Calculated properties

crystal	symmetry	system	method	result
Si2CGe	Pmn21	(100) surface, 10.1 Å film	DFT (PBEsol)	E_surf 1.06 J/m²
α-C2La	-	neutral vacancy on the La sublattice (V_La), 24-atom cell, C-rich growth conditions	r2SCAN meta-GGA	formation energy E_f 4.02 eV
monoclinic Co2FeNi2	C2/m	(100) face, t_film = 14.2 Å	RPBE	net spin moment 1.46 μ_B/atom
rhombohedral AuGaLi4Mg2	R3m	-	DFT (PBE)	minimum optical phonon frequency ω_min at the Γ point (imaginary modes negative) 61.89 cm-1